DFT results

Compound & Case & Functional & Remark & Ga 1s BE shift (initial state only) vs. mean Ga BE of the defect-free film [eV] & Defect-induced initial-state shift in the Ga 1s binding energy of the same atom [eV] \\
\hline
amorphous InGaZnO₄ cooled from the melt at 270 K/ps & Ga atom (bonded to 4 O; 3.32 Å from the defect) at an O vacancy holding one H (charge +1; as H on metal; the missing O was bonded to 2 In, 1 Ga and 1 Zn; nearest metals Ga at 1.8 Å, Zn at 2.2 Å, In at 2.6 Å, In at 2.8 Å and Ga at 3.3 Å) & DFT-r2SCAN & not checked against measurements; a learned potential made the glass; without the cell's charged background, about 0.2 eV higher per unit of positive charge; with the core hole its sign may differ & 0.05 & 0.03 \\